First-principles data

Q: What does SevenNet-0 (machine-learned potential) give for tetragonal LiTaO₃ [P4/mbm, tetragonal]?
A: The energy relative to the R3c phase is 86.86 meV/atom.

Task: estimate the rev-vdW-DF2 result for cubic Ba₂ZrSnO₆ [Fm3̄m, cubic] (+1.2% shear strain between [001] and [110]) (remark: doubtful).
Answer: harmonic mean of the directional hole effective masses 1.214 mₑ